DFT results

crystal, symmetry, system, method, remark, result
Al4CN2O, #121, temperature: 300, hybrid DFT (HSE06), -, "HSE06 BTE lattice thermal conductivity κL in the best-conducting direction at 300 K 87.16 W/m-K; orientation-averaged phonon thermal conductivity at 300 K excluding phonon-isotope scattering (BTE with the HSE06 hybrid functional) 87.20 W/m-K; fractional four-phonon scattering rate Γ4/Γ_tot of heat-carrying phonons at 300 K from the HSE06 Boltzmann transport equation (BTE) 4.0 %; phonon mean free path at 50% cumulative lattice thermal conductivity at 300 K (BTE, HSE06) 71.0 nm; BTE-calculated a-axis lattice thermal conductivity κL at T = 300 K at the HSE06 level 87.05 W/m-K; HSE06-BTE κl ∥ b at 300 K 87.05 W/m-K"
O6Pt2Ti, #60, -, hybrid DFT (HSE06), -, HSE06 BTE lattice thermal conductivity κL in the best-conducting direction at 300 K 28.38 W/m-K
chalcopyrite BeGeN2, -, temperature: 300, hybrid DFT (HSE06), -, "HSE06 BTE lattice thermal conductivity κL in the best-conducting direction at 300 K 91.67 W/m-K; orientation-averaged phonon thermal conductivity at 300 K excluding phonon-isotope scattering (BTE with the HSE06 hybrid functional) 99.80 W/m-K; fractional four-phonon scattering rate Γ4/Γ_tot of heat-carrying phonons at 300 K from the HSE06 Boltzmann transport equation (BTE) 1.2 %; phonon mean free path at 50% cumulative lattice thermal conductivity at 300 K (BTE, HSE06) 263.3 nm; BTE-calculated a-axis lattice thermal conductivity κL at T = 300 K at the HSE06 level 77.32 W/m-K; HSE06-BTE κl ∥ b at 300 K 77.32 W/m-K"
Al6BrFNa4O24Si6Tl4, #3, -, hybrid DFT (HSE06), -, HSE06 BTE lattice thermal conductivity κL in the best-conducting direction at 300 K 1.02 W/m-K
AsCs3Te3, #160, temperature: 300, hybrid DFT (HSE06), -, "HSE06 BTE lattice thermal conductivity κL in the best-conducting direction at 300 K 0.43 W/m-K; orientation-averaged phonon thermal conductivity at 300 K excluding phonon-isotope scattering (BTE with the HSE06 hybrid functional) 0.25 W/m-K; fractional four-phonon scattering rate Γ4/Γ_tot of heat-carrying phonons at 300 K from the HSE06 Boltzmann transport equation (BTE) 21.2 %; phonon mean free path at 50% cumulative lattice thermal conductivity at 300 K (BTE, HSE06) 3.4 nm; BTE-calculated a-axis lattice thermal conductivity κL at T = 300 K at the HSE06 level 0.16 W/m-K; HSE06-BTE κl ∥ b at 300 K 0.16 W/m-K"
pyrochlore Lu2Mn2O7, -, temperature: 300, hybrid DFT (HSE06), without scattering by spins, HSE06 BTE lattice thermal conductivity κL in the best-conducting direction at 300 K 3.69 W/m-K; orientation-averaged phonon thermal conductivity at 300 K excluding phonon-isotope scattering (BTE with the HSE06 hybrid functional) 3.69 W/m-K; BTE-calculated a-axis lattice thermal conductivity κL at T = 300 K at the HSE06 level 3.69 W/m-K; HSE06-BTE κl ∥ b at 300 K 3.69 W/m-K; HSE06 κph(300 K) along the crystallographic c axis from the Peierls–Boltzmann equation 3.69 W/m-K
FeKS2, #14, temperature: 300, hybrid DFT (HSE06), without scattering by spins, HSE06 BTE lattice thermal conductivity κL in the best-conducting direction at 300 K 0.84 W/m-K; orientation-averaged phonon thermal conductivity at 300 K excluding phonon-isotope scattering (BTE with the HSE06 hybrid functional) 0.66 W/m-K; BTE-calculated a-axis lattice thermal conductivity κL at T = 300 K at the HSE06 level 0.47 W/m-K; HSE06-BTE κl ∥ b at 300 K 0.84 W/m-K; HSE06 κph(300 K) along the crystallographic c axis from the Peierls–Boltzmann equation 0.68 W/m-K
HfN2Zn, #156, temperature: 300, hybrid DFT (HSE06), -, "HSE06 BTE lattice thermal conductivity κL in the best-conducting direction at 300 K 10.64 W/m-K; orientation-averaged phonon thermal conductivity at 300 K excluding phonon-isotope scattering (BTE with the HSE06 hybrid functional) 10.16 W/m-K; fractional four-phonon scattering rate Γ4/Γ_tot of heat-carrying phonons at 300 K from the HSE06 Boltzmann transport equation (BTE) 8.4 %; phonon mean free path at 50% cumulative lattice thermal conductivity at 300 K (BTE, HSE06) 40.2 nm; BTE-calculated a-axis lattice thermal conductivity κL at T = 300 K at the HSE06 level 10.64 W/m-K; HSE06-BTE κl ∥ b at 300 K 10.64 W/m-K"